DFT-PBEsol gives triclinic Sc₈TiC₆ (P1, no. 1) (close dopant pair) (remark: doubtful: the cell, or its vacuum, may be too small for this result) a pair association energy (negative favors association) of -0.043 eV. DFT-PBEsol predicts that ZrRu17 (C2/m) (middle pair) (remark: doubtful) has a pair association energy (negative favors association) of -0.166 eV. DFT-PBEsol gives triclinic Pb₆SnPTe₆ (P1, no. 1) (far configuration) (remark: doubtful) a pair association energy (negative favors association) of 0.125 eV. MACE-MPA-0 (machine-learned potential) gives cubic Cr₇Ge (Im3̄m, no. 229) (far configuration) a pair association energy (negative favors association) of 0.623 eV. mBEEF gives trigonal Zr₂Sn₄S₅ClSe₆ (P3m1, no. 156) (middle pair) (remark: doubtful: it includes the strain energy of another functional's geometry) a pair association energy (negative favors association) of 0.204 eV. DFT-PBEsol predicts that triclinic Pd₉PtAl₄ (P1, no. 1) (close dopant pair) (remark: doubtful: the reference from which the result counts may be unsound) has a pair association energy (negative favors association) of 0.155 eV. rVV10 gives trigonal Ga₉TeSe₅S₃ (P31m, no. 157) (middle pair) (remark: doubtful: the reference from which the result counts may be unsound) a pair association energy (negative favors association) of -0.030 eV. DFT (r2SCAN) gives monoclinic Hg₂B₂₃P₁₀As₁₀Sb₅ (C2, no. 5) (far configuration) (remark: doubtful: the reference from which the result counts may be unsound) a pair association energy (negative favors association) of -0.742 eV. DFT (r2SCAN) predicts that triclinic Rb₆Zr₃S₂F₁₆ (P1, no. 1) (far configuration) (remark: doubtful: it includes the strain energy of another functional's geometry) has a pair association energy (negative favors association) of -2.833 eV. DFT (r2SCAN) predicts that monoclinic Zn₈CdSe₉ (Cm, no. 8) (middle pair) has a pair association energy (negative favors association) of -0.058 eV. DFT (r2SCAN) predicts that Ba3CaRu2O8Cl (P1) (far pair) (remark: doubtful: the cells may be in different spin or electronic states, so their differences needn't come from the stated change) has a pair association energy (negative favors association) of -2.147 eV. HISS gives Ba7LaBi2Se4 (P1) (middle pair) (remark: doubtful: it includes the strain energy of another functional's geometry) a pair association energy (negative favors association) of -0.113 eV. rVV10 gives monoclinic Bi₈Se₅Cl (Cm, no. 8) (close dopant pair) a pair association energy (negative favors association) of -0.068 eV. hybrid DFT (HSE06) gives trigonal MoW₅S₃Te₉ (P3, no. 143) (close dopant pair) (remark: doubtful: it includes the strain energy of another functional's geometry) a pair association energy (negative favors association) of 0.012 eV. DFT (r2SCAN) predicts that triclinic In₄Al₇GeP₁₂ (P1, no. 1) (close dopant pair) (remark: doubtful: the reference from which the result counts may be unsound) has a pair association energy (negative favors association) of -0.317 eV. DFT-PBEsol predicts that triclinic Mg₅SbZn₃S₉ (P1, no. 1) (close dopant pair) has a pair association energy (negative favors association) of -1.280 eV. hybrid DFT (HSE06) gives triclinic Sc₄Nb₆Ge₅As (P1, no. 1) (middle pair) (remark: doubtful: it includes the strain energy of another functional's geometry) a pair association energy (negative favors association) of -0.037 eV. SevenNet-0 (machine-learned potential) predicts that monoclinic WSi₇GeC₇ (Cm, no. 8) (close dopant pair) (remark: doubtful: the cells may differ in a second way, such as a distortion that only some of them made, so their differences needn't come from the stated change) has a pair association energy (negative favors association) of -0.461 eV. PET-OMat-S (machine-learned potential) predicts that triclinic PtAu₅Sn₆Sb₆ (P1, no. 1) (middle pair) (remark: doubtful: the cells may differ in a second way, such as a distortion that only some of them made, so their differences needn't come from the stated change) has a pair association energy (negative favors association) of 0.012 eV. hybrid DFT (HSE06) predicts that triclinic Al₅B₂₀C₂N₂₃ (P1, no. 1) (far configuration) (remark: doubtful: it includes the strain energy of another functional's geometry) has a pair association energy (negative favors association) of 0.139 eV. MS0 gives monoclinic Sn₃Bi₁₂S₁₉Cl₂ (Cm, no. 8) (close dopant pair) (remark: doubtful: it includes the strain energy of another functional's geometry) a pair association energy (negative favors association) of 0.127 eV. DFT-PBEsol gives monoclinic Ga₈As₅SeSb₂ (C2, no. 5) (far configuration) (remark: doubtful) a pair association energy (negative favors association) of 0.116 eV. optPBE-vdW gives orthorhombic La₆Sc₃Pd₂Ir₁₀Sb₉ (C222, no. 21) (close dopant pair) (remark: doubtful: it includes the strain energy of another functional's geometry) a pair association energy (negative favors association) of -0.064 eV. hybrid DFT (HSE06) predicts that triclinic ZnTa₂SO₅ (P1, no. 1) (middle pair) (remark: doubtful: the reference from which the result counts may be unsound) has a pair association energy (negative favors association) of 0.064 eV.